| Formula | Space group | Case | Theory | d_min(Ni–Te), q = +2 [Å] | d_min(Ni–Te), q = +1 [Å] |
|---|---|---|---|---|---|
| rhombohedral bismuth telluride | R-3m | Ni interstitial | r²SCAN+rVV10 | 2.52 | 2.50 |